First-principles data

Crystal & Symmetry & Method & ⟨d⟩ from the W site to its 3 NNs [angstrom] \\
\hline
Ti5W3C2N2 & C2, no. 5 & DFT-r2SCAN & 2.097 \\